Calculated properties

gaseous OsF4, name: osmium tetrafluoride / G0W0@ωB97X-D3(BJ)//ωB97X-D3(BJ) (remark: not checked against measurements; a ground state's spin is unsure) / binding energy of occupied level 1 counted down from the HOMO, degenerate levels counted once 11.7 eV / binding energy of occupied level 2 counted down from the HOMO, degenerate levels counted once 12.6 eV / binding energy of occupied level 3 counted down from the HOMO, degenerate levels counted once 14.3 eV / binding energy of occupied level 4 counted down from the HOMO, degenerate levels counted once 14.3 eV / binding energy of occupied level 5 counted down from the HOMO, degenerate levels counted once 14.7 eV / binding energy of occupied level 6 counted down from the HOMO, degenerate levels counted once 15.0 eV